First-principles data

formula  case  functional  remark  s contribution to the local spin moment in the PAW sphere [electrons]  p spin population ρp inside the atom's PAW sphere [electrons]
amorphous InGaZnO4 of low density (4.75 g/cm³)  O atom (neighbours Ga at 1.84 Å (which has 4 O), Ga at 1.88 Å (3 O), In at 2.16 Å (5 O); 2.53 Å from the defect) at an O vacancy holding one H (charge 0; as H on metal; the missing O was bonded to 2 In and 1 Ga; nearest metals Ga at 1.8 Å, In at 2.2 Å, In at 2.4 Å, Ga at 3.3 Å and Zn at 3.3 Å)  HSE06 on r2SCAN geometries  a learned potential made the glass; it may ionize in a larger cell; this form is never the stable one in HSE06  0.021  0.043